Calculated properties

(110) ZnTe surface in F-43m, 10.7 Å film / HSE06@PBE / theoretical smallest direct gap: 2.606 eV [experimental value: bulk ZnTe (cubic, F-43m): band gap = 2.26 eV (300 K)]
NbSi2C3 in P3m1, neutral vacant Si site (Va_Si) (site 2 of 2), 24-atom cell, from the pure elements / MS2 (remark: doubtful: it includes the strain energy of another functional's geometry) / defect formation energy: 4.94 eV
Sn2GeSi21 in Cmm2 / PBE / energy of formation: 0.14 eV per atom
CoSbS in P2_13 / PBEsol / lattice constant a: 5.754 Å / density: 7.416 g/cm³ / mean distance to the nearest neighbour: 2.355 Å / mean distance from Sb to its 4 nearest neighbours: 2.501 Å [experimental value: a = 5.844 Å (ullmannite type, high-pressure modification, 298 K), density = 7.08 g/cm³ (ullmannite type, 298 K, high-pressure modification, X-ray density)]